[r2SCAN meta-GGA] monoclinic HfO2 [P21/c], F on O's site next to a vacancy of O, charge -1, on the O site with 4 Hf at 2.14 to 2.25 Å and the O site with 3 Hf at 2.04 to 2.14 Å (remark: such values missed their lab check, which had only other elements; the frozen core may make Hf's shifts 10 to 20% too large): initial-state Hf 4f binding-energy shift from the perfect crystal (one atom 4.8 Å from the defect's centre) = -0.39 eV
[r2SCAN meta-GGA] HfO4Zr [Pc], pair made of an Al dopant on a Zr site and the H interstitial (Al_{Zr}–H_{i}), -2 charge state, polar o-phase, Hf and Zr ordered on alternate (001) planes (remark: such values missed their lab check, which had only other elements; the frozen core may make Hf's shifts 10 to 20% too large): initial-state Hf 4f binding-energy shift from the perfect crystal (one atom 2.6 Å from the defect's centre) = -0.36 eV